Calculated properties

formula  symmetry  case  method  remark  result
BaCa3S4  Cmmm  -  PBEsol  -  average volume per atom 24.7 Å^3/atom
Cu2Cd2Ca3As4  P-3m1  -0.75% (11-20) biaxial strain  PET-MAD-S 1.6+D3(BJ) (machine-learned potential)  without LO-TO splitting  highest optical phonon frequency at Γ 238 cm^-1
VCu3Se3Te  R3m  -  HSE06  -  density 5.321 g/cm3; mean NN distance 2.379 angstrom; lattice parameter a 8.227 angstrom; lattice constant c 9.682 angstrom; Se-site bond length averaged over the 4 nearest neighbours 2.391 angstrom
GaAl4As2N3  C2  on the lattice of GaAl4P2N3  HSE06  -  computed smallest direct gap 2.169 eV